Simulation summary

* Mo<sub>4</sub>S<sub>2</sub>Se<sub>3</sub>Te<sub>3</sub> (Pm): PBE density of states within about 0.4 eV of the Fermi energy 0.355 states/eV per atom